Calculations on a Mn_Ga-P_N pair in wurtzite gallium nitride (charge +2, spin 1, about C3v symmetry, nucleus: Ga with 4 N at 1.94 to 1.98 Å, 4.82 Å from the atom with the most spin) with r²SCAN on HSE06 geometries (remark: the isotropic part lacks core polarization; in a test radical the isotropic part was over 25% off the all-electron value) yield an isotropic ⁶⁹Ga hyperfine coupling a of 0.80 MHz and an axial ⁶⁹Ga hyperfine coupling b (A∥ = a + 2b) of 0.26 MHz.